[evGW0@r2SCAN] PbFCl-type lanthanum fluorosulfide: calculated Eg^dir = 3.178 eV, median energy of optical transitions = 8.383 eV; vs experiment: optical gap = 3.0 eV (tetragonal, PbFCl type, diffuse reflectance)
[HSE06+D3(BJ)] Li2Al2Se3Te in #6 (remark: doubtful: it includes the strain energy of another functional's geometry): formation enthalpy = -0.93 eV/atom
[WC] Pd3Cd in #221, fixed Pd3In cell (remark: doubtful): Fermi velocity averaged over the Fermi surface = 3.353 10⁵ m/s
[r²SCAN] HfTi2Cu4Si4 in #44, -0.5% (010) biaxial strain: mean atomic volume = 13.8 Å³ per atom